Simulation summary

Q: What does r2SCAN give for an O atom (bonded to 1 In, 1 Ga and 1 Zn; 3.68 Å from the defect) at interstitial H (charge -1; as H on metal; nearest metals In at 1.8 Å, Zn at 2.7 Å, Zn at 2.7 Å, Ga at 2.9 Å and Ga at 3.3 Å) in a-InGaZnO4 (low density, 5.24 g/cc) (remark: such values missed their lab check; a learned potential made the glass; usually not the lowest form at this charge)?
A: The ¹⁷O C_Q is 5.53 MHz and the asymmetry parameter of the nuclear quadrupole interaction is 0.55.